First-principles data

When MoCp(NO) adsorbed on Mo(110) is calculated with rev-vdW-DF2, the shortest Mo(adsorbate)–Mo(surface) bond length is 2.54 angstrom, the minimum bond length from adsorbed-species carbon to surface molybdenum is 2.67 angstrom, the minimum bond length from adsorbed-species nitrogen to surface molybdenum is 2.02 angstrom, the minimum bond length from adsorbed-species oxygen to surface molybdenum is 2.09 angstrom, the length of the longest Mo-C bond within the adsorbed species is 2.38 angstrom and the length of the longest C-C bond within the adsorbed species is 1.44 angstrom.